Computed values

Cr2CN in R-3m (moments aligned ferromagnetically) was studied in AM05, where its net spin moment equals 0.8 μB/atom.
Within r2SCAN, IrCoGeSi in P2_1 (+1% uniaxial strain parallel to [001]) (remark: doubtful: the average over energy may be far from the value at the Fermi level itself, and can even change the other way) is found to have an electronic density of states near the Fermi level (within about 0.2 eV) of 0.309 states/eV per atom.
NaLaScNbO6 in C2/m (+3% [100] uniaxial strain, lateral dimensions fixed) was studied in PBE, where its calculated Eg equals 3.0 eV.
Within PBEsol, a free-standing 2D crystal of Zr3Cl4F2 (in-plane uniaxial ε = +1.5%, ⊥ shortest lattice translation) is found to have a mean NN distance of 2.388 angstrom, a separation of the outermost nuclei along the surface normal of 3.549 angstrom, a distance from chlorine to the closest atom in its first coordination shell of 2.571 angstrom, a longest Cl–neighbour distance in the first coordination sphere of 2.592 angstrom and a resulting in-plane strain in the transverse direction of -0.294 %.
Within PBEsol, LaYAl2O6 in R32 (remark: doubtful: the k-points may have missed a band edge, or a crossing of bands) is found to have a me* of 1.25 m₀.
Cd6Te5Se in P31m was studied in bond-order (force field), where its volume per atom equals 33 Å3/atom.
Mn3FeSi4 in R3 was studied in PBEsol, where its unit-cell parameter a equals 6.306 angstrom, its c-axis length equals 7.691 angstrom, its density ρ equals 6.264 g/cm3, its mean NN distance equals 2.257 angstrom, its distance from silicon to the closest atom in its first coordination shell equals 2.244 angstrom and its longest Si–neighbour distance in the first coordination sphere equals 2.773 angstrom.
ordered Sc0.4In0.4Al0.2N in C2/m (+1.5% uniaxial strain parallel to [010]) was studied in r2SCAN, where its me* equals 0.57 m₀.
A sheet of MnOBr was studied in r2SCAN, where its net spin moment equals 1.3 μB/atom.
Within GFN1-xTB (tight binding), ordered W0.5Mo0.5S1.75Se0.25 in P3m1 (+2% (0001) biaxial strain) (remark: doubtful: it relaxed to a cell whose proportions differ from the given one's by over 8%) is found to have a me* of 0.80 m₀.
Within PBE, a free-standing 2D crystal of Sb2SeTe2 (in-plane strain: +2.4%, biaxial) is found to have a me* of 0.10 m₀.
MnFe2Pt3 in P2/m was studied in r2SCAN (remark: doubtful: it includes the strain energy of another functional's geometry), where its formation energy per atom equals -0.4 eV atom⁻¹.